Simulation summary

* Mg2InBi intermetallic [Pmmn, no. 59]: r2SCAN+D4+SOC mean atomic volume 25 Å³ per atom